{"compound": "ZrFe12", "space_group": "Immm", "system": "neutral nitrogen in an interstitial position (N_i), supercell of 26 atoms", "method": "HSE06", "net spin moment of the cell [μB]": 64.56, "largest spin moment on one atom [μB]": 3.124}
{"compound": "Pd9AuIn2", "space_group": "P4/mmm", "method": "GGA-PBEsol", "density of states within about 0.4 eV of the Fermi level [states/eV per atom]": 0.838}
{"compound": "Ga4P2AsSb", "space_group": "P2221", "system": "C substituting for P (site 1 of 2), 1 in 8", "method": "GGA-PBEsol", "calculated widest gap near the Fermi level [eV]": 0.250, "calculated gap between filled and empty levels [eV]": 0.000}
{"compound": "(001) LiUN2 surface", "space_group": "I41/amd", "system": "8.3 Å thin film", "method": "PBEsol+D3(BJ)", "magnetic moment [μB/atom]": 0.25}
{"compound": "SnSSe", "space_group": "C2/m", "system": "freestanding sheet, 2 ML", "method": "r²SCAN+D3(BJ)-ATM", "remark": "doubtful", "electron effective mass [m_e]": 0.35}
{"compound": "Co3PdNi", "space_group": "Cmcm", "method": "LDA", "magnetic moment [μB/atom]": 1.17}
{"compound": "ordered Mg0.25Cd0.75Te", "space_group": "Cm", "system": "cadmium-site aluminum (Al_Cd) (site 2 of 3), substituted fraction x = 1/12", "method": "r²SCAN", "lattice constant a [Å]": 16.98, "lattice constant b [Å]": 4.682, "lattice constant c [Å]": 7.944, "mean distance from the doped site to its 4 nearest neighbours [Å]": 2.707, "change in volume per atom [%]": -0.245}
{"compound": "ordered In0.75Ga0.25Se0.5S0.5", "space_group": "P3m1", "system": "neutral gallium antisite on the selenium site (Ga_Se) (site 2 of 4), supercell of 48 atoms", "method": "rVV10", "calculated widest gap near the Fermi level [eV]": 0.231, "calculated gap between filled and empty levels [eV]": 0.000}